{"formula": "manganese nitride Mn8N", "case": "slab cut parallel to the (111) plane, ≈8 Å thick, Mn → Ni substitution at the outermost Mn sites", "xc": "r²SCAN", "net spin moment [Bohr magnetons per atom]": 1.69}
{"formula": "Dy-Cd compound DyCd2", "sg": "P6/mmm", "case": "(11-20)-oriented surface, thickness t = 4.9 Å", "xc": "PBEsol", "net spin moment [Bohr magnetons per atom]": 1.63}